Simulation summary

Calculations on Sr2FeOsO6 [Fm-3m] with r2SCAN yield a largest site-resolved magnetic moment of 3.82 μB and a saturation magnetization of 0.00 T. Calculations on MoOF2 [P2/m] with r2SCAN+U yield a largest site-resolved magnetic moment of 0.97 μB, a saturation magnetization of 0.00 T and an energy of the lowest non-ferromagnetic order relative to the ferromagnetic state of -55 meV per magnetic atom. With r2SCAN+U, we obtain for Ba2V3O9 [P2_1] a largest site-resolved magnetic moment of 0.72 μB, a saturation magnetization of 0.00 T and an energy of the lowest non-ferromagnetic order relative to the ferromagnetic state of -2 meV per magnetic atom. With r2SCAN+U, we obtain for SrFeO4 [I4_1/a] a largest site-resolved magnetic moment of 1.43 μB, a saturation magnetization of 0.00 T and an energy of the lowest non-ferromagnetic order relative to the ferromagnetic state of -7 meV per magnetic atom.